Calculated properties

compound & symmetry & theory & remark & result \\
\hline
CuInO$_{6}$Si$_{2}$ & R32, rhombohedral & DFT-HSE06 & doubtful & calculated band gap 1.47 eV \\
Hf2SnN MAX phase & P63/mmc & DFT-r2SCAN & - & volume 16.6 Å³/atom \\
Au$_{2}$Mn & C2/m, monoclinic & r²SCAN+rVV10 & - & volume 16.4 Å³/atom \\
Al$_{9}$CuRh$_{2}$ & P$\bar{3}$m1, trigonal & DFT-PBEsol & - & lowest optical phonon at the zone centre (negative if imaginary) 81.84 cm⁻¹ \\